Calculated properties

compound	symmetry	functional	result	experiment
Fe₉Si	Cmmm, no. 65	GGA-PBE	net magnetic moment 1.82 μB/atom	-
Sr2ZnSb2	Ibam	GGA-PBE	theoretical band gap 0.00 eV	-
FeF2	Pbcn	GGA-PBE	density 4.32 g/cm³; energy above competing phases 47 meV/atom; cohesive energy 4.31 eV/atom	FeF2 (P42/mnm): cohesive energy = 4.29 eV per atom (heats of formation); FeF2 (rutile, P42/mnm): density = 4.28 g/cm³
TlCrSe₂	R3m, no. 160	HSE06	largest atomic moment 3.08 μB; magnetisation 0.00 T	-